Simulation summary

When Pd3IrTe8 [C2/m, no. 12] is calculated with r2SCAN+rVV10, the formation energy per atom is -0.35 eV/atom.

We ran DFT (r2SCAN) on CaLaNi8B2 [P6/mmm, no. 191] and found that its distance between the nearest nickel and boron atoms is 2.01 angstrom, its distance between nearest nickel atoms is 2.50 angstrom, its distance between the nearest calcium and nickel atoms is 2.87 angstrom and its distance between the nearest lanthanum and nickel atoms is 2.90 angstrom.

We ran DFT (r2SCAN) on Co6NiPd [C2/m, no. 12] and found that its D(EF) is 0.62 per eV per atom.

When AgRh4Te8 [F-43m] is calculated with r2SCAN+rVV10, the PDOS(EF) of silver 4d orbitals per eV per atom of Ag is 0.15, the PDOS(EF) of rhodium 4d orbitals per eV per atom of Rh is 0.43, the PDOS(EF) of tellurium 5s orbitals per eV per atom of Te is 0.006 and the PDOS(EF) of tellurium 5p orbitals per eV per atom of Te is 0.66.

We ran r2SCAN+rVV10 on CsKCuSb [Cmcm, no. 63] and found that its mean Bader charge on cesium atoms is 0.69 e, its mean Bader charge on potassium atoms is 0.74 e, its mean Bader charge on copper atoms is -0.22 e and its mean Bader charge on antimony atoms is -1.21 e.

We ran r2SCAN+rVV10 on Nd5CuBi3 [P63/mcm, no. 193] (remark: metallic, and in good metals electrons carry most of the heat) and found that its K/μ is 2.32, its longitudinal acoustic velocity is 3.31 km/s, its transverse wave speed cT is 1.73 km/s, its mean sound speed is 1.94 km/s, its Debye temperature is 188 K and its lower limit of lattice thermal conductivity is 0.40 W/m-K.

We ran DFT (r2SCAN) on AgCrSnSe4 [Imma, no. 74] and found that its 4d orbital population per Ag atom (occupied states) is 9.8, its normalized first moment of the occupied Ag 4d projected density of states about the VBM is -3.42 eV, its 3d orbital population per Cr atom (occupied states) is 4.7, its normalized first moment of the occupied Cr 3d projected density of states about the VBM is -2.16 eV, its 5s orbital population per Sn atom (occupied states) is 1.3 and its normalized first moment of the occupied Sn 5s projected density of states about the VBM is -7.71 eV.

We ran hybrid DFT (HSE06) on CsMgTiBr6 [C2, no. 5] and found that its computed smallest direct gap is 2.66 eV.